LiTaO3 (lithium tantalate) [No. 161], LiNbO3-type by RPBE => a 5.247 Å, c lattice constant 14.043 Å [experimental value: a = 5.153, c = 13.755 Å (rhombohedral)]
layered hexagonal (held flat) AlN with Ca on 12.5% of the cation sites and Si on 12.5% of the cation sites, stress-free, one quasi-random Al36Ca6Si6N48 cell by LDA (remark: not checked against measurements) => lattice constant a 3.342 Å, c-axis lattice constant 4.180 Å
Hf0.5Zr0.5O2 (Pca2₁) doped with Ti at 12.5% of the cation sublattice, (111) growth plane, 0% biaxial strain, disorder represented by a single quasi-random Hf14Zr14Ti4O64 supercell by PBEsol (remark: not checked against measurements) => lattice constant a 5.230 Å, b lattice parameter 4.986 Å, c-axis lattice constant 5.029 Å
random hcp Ru0.667W0.333 alloy by r2SCAN => lattice constant a 2.744 Å, lattice constant c 4.394 Å, average bond length between ruthenium atoms 2.718 Å, mean first-neighbor Ru-W distance 2.721 Å, average bond length between tungsten atoms 2.792 Å